{"formula": "monoclinic ordered Sn0.4Si0.6", "sg": "Cm", "case": "(001)-plane biaxial strain: -1%", "xc": "GGA-PBEsol", "DOS near E_F (about ±0.2 eV) [states/eV per atom]": 0.091, "total energy per atom referenced to zero strain [meV per atom]": 2.014, "half-trace of the in-plane stress tensor (compression negative) [GPa]": -1.224}
{"formula": "orthorhombic Nb1 W5", "sg": "Cmmm", "xc": "DFT-LDA", "volume per atom [Å³ per atom]": 16}